Simulation summary

| formula | space group | method | result |
|---|---|---|---|
| monoclinic Ca3In4Al2 | C2/m, No. 12 | r2SCAN meta-GGA | interband ε2 (3 eV) 16; interband ε2 (5 eV) 4.2 |
| monoclinic RbC3O3 | C2/m, No. 12 | r2SCAN meta-GGA | gap slope with pressure -101 meV/GPa; computed gap slope with log volume 1.99 eV; computed least direct gap slope with log volume 2.02 eV; hydrostatic bulk modulus 19.8 GPa |
| tetragonal CaPt7Sb2P2 | I4/mmm, No. 139 | r2SCAN meta-GGA | mean Bader charge (Ca) 1.34 e; mean Bader charge (Pt) -0.48 e; mean Bader charge (Sb) 0.66 e; mean Bader charge (P) 0.35 e |
| HfTi2NbN4 | P2/m | r2SCAN meta-GGA | states at the Fermi level 0.41 per eV per atom |
| tetragonal Ti2Rh2Sn | P4/mbm, No. 127 | r2SCAN meta-GGA | absorption of a small sphere in water (400 to 700 nm) 10 μm²/μm³; absorption of a small sphere in water (700 to 1350 nm) 3.7 μm²/μm³ |
| tetragonal Rb2SeI2Cl4 | I4/m, No. 87 | r2SCAN with spin–orbit coupling | valence spin splitting 0.00 meV; valence spin splitting coefficient α 0.00 eV Å; conduction spin splitting 0.00 meV; conduction spin splitting coefficient α 0.00 eV Å |
| tetragonal CrZn2Ga | P4/mmm, No. 123 | r2SCAN meta-GGA | electrons per atom (filled shells, Ga 4p) 3.1; band centre from the Fermi level (filled shells, Ga 4p) -3.84 eV |
| α-SnWO4 | - | r2SCAN meta-GGA | distance to the next valence band 0.00 eV |
| orthorhombic CaW2O2(PO4)2 | Fddd, No. 70 | r2SCAN+U | nearest neighbours (P–O) 1.53 Å; nearest neighbours (W–O) 1.89 Å; nearest neighbours (Ca–O) 2.47 Å |
| cubic Fe2RuGa | F-43m, No. 216 | r2SCAN meta-GGA | wavelength (dip in reflectance) 480 nm; reflectance (dip in reflectance) 50 % |
| cubic FeRh6Ir | Fm-3m, No. 225 | r2SCAN meta-GGA | states at the Fermi level 0.86 per eV per atom |
| Sc4Te5Se | C2/m | r2SCAN+rVV10 | elastic constant (C44) 27.4 GPa; elastic constant (C55) 20.4 GPa; elastic constant (C66) 26.3 GPa; elastic constant (C15) 1.9 GPa; elastic constant (C25) -1.6 GPa; elastic constant (C35) -2.2 GPa |
| rhombohedral Cs2Cd3ScF12 | R-3m, No. 166 | r2SCAN meta-GGA | nearest neighbours (Sc–F) 2.01 Å; nearest neighbours (Cd–F) 2.15 Å; nearest neighbours (Cs–F) 3.23 Å |
| monoclinic Rh4SnAs3 | Pm, No. 6 | r2SCAN meta-GGA | unscreened plasma energy of free electrons 2.81 eV; least unscreened plasma energy over polarisations 2.22 eV; lowest plasmon 20.12 eV; sunlight absorbed by an opaque piece 49 %; daylight through a 10 nm film 22 %; width of hyperbolic range 0.00 eV |
| trigonal Cr4V2O9 | P-3c1, No. 165 | r2SCAN+U | electron density of states mass 11 m_e; effective density of conduction states at 300 K 9.5e+20 per cm³; distance to the next conduction band of its spin 0.00 eV; hole mass 24 m_e; hole density of states mass 26 m_e; effective density of valence states at 300 K 3.4e+21 per cm³ |
| triclinic C11H13ClN2O | P-1, No. 2 | r2SCAN+rVV10 | field gradient Vzz (O) 15.2 ×10²¹ V/m²; field gradient's asymmetry (O) 0.64; quadrupole coupling size (O) 9.42 MHz; highest NQR line (O) 2.65 MHz; field gradient Vzz (Cl) 5.12 ×10²¹ V/m²; field gradient's asymmetry (Cl) 0.34 |
| rhombohedral CaY2BiO6 | R3, No. 146 | r2SCAN meta-GGA | electron density of states mass 22 m_e; effective density of conduction states at 300 K 2.6e+21 per cm³; distance to the next conduction band of its spin 3.78 eV; hole mass 33 m_e; hole density of states mass 26 m_e; effective density of valence states at 300 K 3.2e+21 per cm³ |
| triclinic YbPSe4 | P-1, No. 2 | r2SCAN+rVV10 | largest spin moment within a sphere 0.59 μB |
| triclinic C6H17GeN3S3 | P-1, No. 2 | r2SCAN+rVV10 | shear modulus 7.5 GPa; Young's modulus 19.6 GPa; Poisson ratio 0.30; density 1.74 g/cm³; hydrostatic bulk modulus 14.0 GPa; universal anisotropy index 2.9 |
| monoclinic Sr18Fe6Ru3O34 | C2/m, No. 12 | r2SCAN+U | nearest neighbours (Fe–O) 1.89 Å; nearest neighbours (Ru–O) 1.90 Å; nearest neighbours (Sr–O) 2.34 Å |
| hexagonal LuNiZn4 | P-6m2, No. 187 | r2SCAN meta-GGA | interband ε2 (3 eV) 12; interband ε2 (5 eV) 9.2 |
| tetragonal Mg2Co2Ge | P4/mbm, No. 127 | r2SCAN meta-GGA | log moment slope with log volume 1.99; hydrostatic bulk modulus 90.6 GPa |
| cubic PtBe | Pm-3m, No. 221 | r2SCAN meta-GGA | volume 11.3 Å³ per atom |
| LaMnNi4 | Cmmm | r2SCAN meta-GGA | width of hyperbolic range 0.00 eV; mean interband ε2 from 800 to 2500 nm 40 |
| tetragonal V2AuSn | I4/mmm, No. 139 | r2SCAN meta-GGA | mean Bader basin volume (V) 12.3 Å³; mean Bader basin volume (Au) 22.7 Å³; mean Bader basin volume (Sn) 20.2 Å³ |
| CsTl2MnCl5 | I4/mcm | r2SCAN+U+rVV10 | mean Bader charge (Cs) 0.86 e; mean Bader charge (Tl) 0.75 e; mean Bader charge (Mn) 1.39 e; mean Bader charge (Cl) -0.75 e |
| Y3NiIr2In3 | P-62m | r2SCAN meta-GGA | electrons per atom (filled shells, Y 4d) 2.1; band centre from the Fermi level (filled shells, Y 4d) -2.53 eV; electrons per atom (filled shells, Ni 3d) 8.9; band centre from the Fermi level (filled shells, Ni 3d) -1.66 eV; electrons per atom (filled shells, Ir 5d) 8.2; band centre from the Fermi level (filled shells, Ir 5d) -2.34 eV |
| cubic NaClO3 | - | r2SCAN meta-GGA | mean Bader charge (Na) 0.90 e; mean Bader charge (Cl) 2.18 e; mean Bader charge (O) -1.03 e |
| trigonal NaTlBaCl6 | P312, No. 149 | HSE06 hybrid DFT | computed least direct gap 3.80 eV; computed band gap with spin-orbit coupling 3.72 eV; computed least direct gap with spin-orbit coupling 3.78 eV |
| CaAc2B10O19 | C2 | r2SCAN meta-GGA | mean Bader charge (Ca) 1.67 e; mean Bader charge (Ac) 2.41 e; mean Bader charge (B) 2.43 e; mean Bader charge (O) -1.62 e |
| CeZnSbO | P4/nmm | r2SCAN meta-GGA | mean Bader charge (Ce) 1.97 e; mean Bader charge (Zn) 0.35 e; mean Bader charge (Sb) -0.98 e; mean Bader charge (O) -1.35 e |
| monoclinic MnP4O12 | P21, No. 4 | r2SCAN+U | effective density of valence states at 300 K 1e+21 per cm³; distance to the next valence band of its spin 0.00 eV; distance to the valence top of the other spin 0.07 eV |